{"compound": "La2Co", "space_group": "C2/m, monoclinic", "method": "r²SCAN+rVV10", "remark": "elastically unstable", "elastic constant (C44) [GPa]": -0.9, "elastic constant (C55) [GPa]": 10.8, "elastic constant (C66) [GPa]": 8.7, "elastic constant (C15) [GPa]": -3.3, "elastic constant (C25) [GPa]": 2.8, "elastic constant (C35) [GPa]": 10.6}